DFT results

ωB97X-D3(BJ) predicts that gaseous NI3 (name: nitrogen triiodide) has a distance from the nitrogen centre to a ligand iodine atom of 2.055 Å, a minimum I-N-I angle of 110 deg and a max. bond angle I-N-I of 111 deg.